Calculations on Sr2Ag7Al12 (space group P-6) with DFT (r2SCAN) yield a colour CIELAB (L*) of 85, a colour CIELAB (a*) of -1, a colour CIELAB (b*) of -2 and a colour CIELAB (C*) of 2.
Calculations on C9H7CrNO3 (space group P-1) with r²SCAN+rVV10 yield a formation energy of -0.29 eV per atom.
Calculations on C<sub>16</sub>H<sub>13</sub>IN<sub>2</sub>S (space group No. 2) with r²SCAN+rVV10 yield a mean Bader basin volume (C) of 10.5 Å³, a mean Bader basin volume (H) of 6.6 Å³, a mean Bader basin volume (N) of 11.6 Å³, a mean Bader basin volume (S) of 26.3 Å³ and a mean Bader basin volume (I) of 57.6 Å³.
Calculations on CuPt<sub>2</sub>Ti (space group No. 139) with DFT (r2SCAN) yield an interband ε2 (0.5 eV) of 3.7, an interband ε2 (0.75 eV) of 7.3, an interband ε2 (1 eV) of 15, an interband ε2 (1.25 eV) of 27, an interband ε2 (1.5 eV) of 30 and an interband ε2 (2 eV) of 30.